Within HSE, substitutional Se paired with substitutional Au in diamond cubic silicon (charge +2, spin 1/2, about Cs symmetry, nucleus: Si with 4 Si at 2.35 to 2.37 Å, 7.82 Å from the atom with the most spin, mean of 2 alike) (remark: the isotropic part lacks core polarization) is found to have a ²⁹Si HFC Axx (principal value of smallest magnitude) of -6.39 MHz, a ²⁹Si hyperfine parameter A2 (principal values ordered by magnitude) of -6.84 MHz and a ²⁹Si HF tensor principal value Aii (largest in magnitude) of -14.6 MHz. Within HSE, Si on N's site next to Ti on Si's site in beta-Si3N4 (P63/m) (charge +2, spin 3/2, on the N site with 3 Si at a mean 1.74 Å, about Cs symmetry, nucleus: Si with 4 N at 1.73 to 1.74 Å, 4.85 Å from the atom with the most spin, mean of 2 alike) (remark: the ground state is unsure; the isotropic part lacks core polarization) is found to have a ²⁹Si HFC Axx (principal value of smallest magnitude) of -5.08 MHz, a ²⁹Si hyperfine parameter A2 (principal values ordered by magnitude) of -5.22 MHz and a ²⁹Si HF tensor principal value Aii (largest in magnitude) of -6.69 MHz. P at the Si position paired with P at the Si position in hafnium silicate (HfSiO4) (#141) (charge +1, spin 1/2, about C1 symmetry, nucleus: Si with 4 O at 1.62 to 1.63 Å, 5.51 Å from the atom with the most spin) was studied in HSE (remark: this charge is never the stable one; the isotropic part lacks core polarization), where its ²⁹Si HFC Axx (principal value of smallest magnitude) equals -1.52 MHz, its ²⁹Si hyperfine parameter A2 (principal values ordered by magnitude) equals -1.60 MHz and its ²⁹Si HF tensor principal value Aii (largest in magnitude) equals -2.18 MHz. Mg at the Si position paired with B at the Si position in 4H-silicon carbide (4H polytype, charge 0, spin 3/2, on the quasi-cubic site of Si and the quasi-cubic site of Si, about C1 symmetry, nucleus: Si with 4 C at 1.88 to 1.90 Å, 1.88 Å from the atom with the most spin) was studied in HSE (remark: the ground state is unsure; the isotropic part lacks core polarization), where its ²⁹Si HFC Axx (principal value of smallest magnitude) equals 11.3 MHz, its ²⁹Si hyperfine parameter A2 (principal values ordered by magnitude) equals 12.2 MHz and its ²⁹Si HF tensor principal value Aii (largest in magnitude) equals 12.5 MHz. Within HSE, Al on Si's site next to Al on Si's site in Si2N2O (Cmc21) (charge 0, spin 1, about C1 symmetry, nucleus: Si with 1 O at 1.61 Å and 3 N at 1.71 to 1.73 Å, 1.73 Å from the atom with the most spin) (remark: the isotropic part lacks core polarization) is found to have a ²⁹Si HFC Axx (principal value of smallest magnitude) of 13.8 MHz, a ²⁹Si hyperfine parameter A2 (principal values ordered by magnitude) of 14.6 MHz and a ²⁹Si HF tensor principal value Aii (largest in magnitude) of 14.7 MHz.